* SiO on Al-terminated θ-CuAl2(001): detailed balance with unit sticking on rev-vdW-DF2 (remark: this method missed its lab check on binding energies) log10 of the thermal desorption rate constant k_des in s⁻¹ at 200 °C -10.8, log10 of the thermal desorption rate constant k_des in s⁻¹ at 300 °C -6.0, log10 of the thermal desorption rate constant k_des in s⁻¹ at 400 °C -2.7